Calculated properties

Task: estimate the GGA-PBEsol result for interstitial fluorine in baddeleyite-type hafnia (charge -1).
Answer: on-site force constant of F (softest direction) 4.1 eV/Å², on-site force constant of F (intermediate direction) 11.0 eV/Å² and on-site force constant of F (stiffest direction) 16.0 eV/Å²